Q: What does rev-vdW-DF2 give for COS [R3m] (at 3 GPa)?
A: The CBM effective mass is 1.34 m_e.

Task: estimate the GGA-PBEsol result for CdZrN₂ [#141] (in the unit cell of MgZrN₂) (remark: doubtful: the gap is so narrow that the bands may be inverted).
Answer: CBM effective mass 0.52 m_e

Q: What does DFT-LDA give for ordered Mg₀.₁₂₅Cd₀.₅Zn₀.₃₇₅S [#156] (uniaxial [0001] strain of +1.6%)?
A: The CBM effective mass is 0.14 m_e.

Task: estimate the GGA-PBEsol result for ordered Hg₀.₂Mg₀.₈S₀.₂Se₀.₈ [#160].
Answer: CBM effective mass 0.12 m_e

Q: What does r²SCAN give for CdZnTe2 [Pna21]?
A: The CBM effective mass is 0.10 m_e.

Task: estimate the r2SCAN+D3(BJ)-ATM result for C₄H₆N₄O₃Se₂ [#2] ((100) biaxial strain, ε = -0.8%).
Answer: CBM effective mass 3.09 m_e

Task: estimate the rVV10 result for C₆H₆F₈O₆ [#15] (under 3 GPa).
Answer: CBM effective mass 2.90 m_e

Task: estimate the rev-vdW-DF2 result for GaS [#166] (uniaxial [11-20] strain of +1.2%).
Answer: CBM effective mass 0.18 m_e

Task: estimate the r²SCAN result for scheelite-type SrMoO₄ [#88].
Answer: CBM effective mass 2.48 m_e

Q: What does GGA-PBEsol give for K2CdSiTe4 [Fmm2] (+1.5% biaxial strain in the (010) plane)?
A: The CBM effective mass is 0.47 m_e.

Q: What does r²SCAN give for r-BN [R3m] (at 6 GPa)?
A: The CBM effective mass is 0.45 m_e.

Q: What does r²SCAN give for Ag₂ZnSiSSe₃ [#8] ((001) biaxial strain, ε = -2.4%)?
A: The CBM effective mass is 0.17 m_e.

Q: What does DFT-LDA give for BaSnF₆ [#225]?
A: The CBM effective mass is 0.72 m_e.

Task: estimate the r²SCAN result for Rb₃RhH₆ [#225].
Answer: CBM effective mass 0.55 m_e

Task: estimate the GGA-PBEsol result for BaGe3Te4 [Pm] (+1.5% biaxial strain in the (100) plane, other dimensions held) (remark: doubtful: it relaxed to a cell whose proportions differ from the given one's by over 8%).
Answer: CBM effective mass 0.41 m_e

Q: What does r2SCAN+D3(BJ) give for FeSCl₇ [#1] (remark: doubtful)?
A: The CBM effective mass is 3.93 m_e.